Simulation summary

InCuLu (space group P-62m); r²SCAN; ħω_p (intraband, unscreened) 4.14 eV; minimum unscreened plasma energy over polarizations 2.71 eV; energy of the lowest-lying plasmon 13.60 eV; −ε1/ε2 at 633 nm 0.24; opaque-surface solar absorptance α_sol 41 %; daylight transmittance of a 10 nm film 25 %
La4Mg3Ir2 (space group P2/m); r²SCAN; real part of the relative permittivity at 633 nm -3.1; imaginary part of the dielectric constant at a wavelength of 633 nm 18